First-principles data

Task: estimate the GGA-PBEsol result for silicon as a solute on the (111) face of Co (#225) (Si adsorbed at a threefold hcp site on the terrace, one every 7.3 Å along the step direction, unreconstructed (332) vicinal with 11.3 Å wide terraces and close-packed type-B steps (triangular microfacets)).
Answer: magnetic moment on the Si atom 0.1 μB